Calculated properties

monoclinic Ba2WO3F4 (space group Cc), O-on-F antisite defect, on the 4a site, fractional coordinates 0.19, 0.08, 0.89 by r2SCAN with HSE06 band edges → transition level above valence band (+2/+1) 0.88 eV, transition level below conduction band (+2/+1) 4.42 eV, transition level above valence band (+1/0) 1.78 eV, transition level below conduction band (+1/0) 3.51 eV, transition level above valence band (0/-1) 2.08 eV, transition level below conduction band (0/-1) 3.21 eV
rutile SnO2, vacancy on the O sublattice by DFT-HSE06 → transition level above valence band (+2/+1) 2.41 eV, transition level below conduction band (+2/+1) 0.43 eV, transition level above valence band (+1/0) 2.47 eV, transition level below conduction band (+1/0) 0.37 eV
tetragonal Sr3Ga2O6 (space group I4/mmm), N substitutional on O, at (x, y, z) = (0, 0.5, 0.08), Wyckoff 8g by DFT-HSE06 → transition level above valence band (0/-1) 2.06 eV, transition level below conduction band (0/-1) 0.79 eV
Ag2WO4 (space group Pnnm), O vacancy, site 8h at 0.19 0.42 0.26 by r2SCAN with HSE06 band edges (remark: further charges may be stable) → transition level above valence band (+2/0) 1.76 eV, transition level below conduction band (+2/0) 1.14 eV, transition level above valence band (0/-1) 2.49 eV, transition level below conduction band (0/-1) 0.41 eV
Ag2SnSeS2 (space group Cmc21), interstitial H by DFT-HSE06 → transition level above valence band (+1/0) 1.03 eV, transition level below conduction band (+1/0) 0.01 eV
SrZn2As2 (space group P-3m1), O on As's site by r2SCAN with HSE06 band edges → transition level above valence band (+1/-1) 0.49 eV, transition level below conduction band (+1/-1) 0.65 eV, transition level above valence band (-1/-2) 0.98 eV, transition level below conduction band (-1/-2) 0.17 eV
zinc-blende CdSe (space group F-43m), Br on Se's site by DFT-HSE06 → transition level above valence band (+1/0) 1.51 eV, transition level below conduction band (+1/0) 0.01 eV
orthorhombic Ba4Ti3O10 (space group Fmm2), vacancy on the Ti sublattice, 8c (0, 0.14, 0.49) by DFT-HSE06 (remark: further charges may be stable) → transition level above valence band (+2/0) 1.02 eV, transition level below conduction band (+2/0) 2.82 eV, transition level above valence band (0/-2) 1.29 eV, transition level below conduction band (0/-2) 2.55 eV, transition level above valence band (-2/-4) 1.55 eV, transition level below conduction band (-2/-4) 2.29 eV
trigonal AgAsTeO6 (space group P-31c), As interstitial by r2SCAN with HSE06 band edges (remark: further charges may be stable) → transition level above valence band (+3/+1) 0.67 eV, transition level below conduction band (+3/+1) 1.44 eV
orthorhombic InGaS3 (space group Cmc21), S-on-In antisite defect by DD-RSH-CAM → transition level above valence band (+1/0) 0.96 eV, transition level below conduction band (+1/0) 2.28 eV, transition level above valence band (0/-1) 1.55 eV, transition level below conduction band (0/-1) 1.69 eV
hexagonal GaN, W substitutional on Ga by DD-RSH-CAM (remark: further charges may be stable) → transition level above valence band (+3/+2) 1.75 eV, transition level below conduction band (+3/+2) 1.88 eV, transition level above valence band (+2/+1) 2.17 eV, transition level below conduction band (+2/+1) 1.46 eV
cubic Ga7AlAs8 (space group F-43m), Si substitutional on Ga, on the 4a site, fractional coordinates 0, 0, 0 by r2SCAN with HSE06 band edges (remark: further charges may be stable) → transition level above valence band (+1/0) 1.46 eV, transition level below conduction band (+1/0) 0.01 eV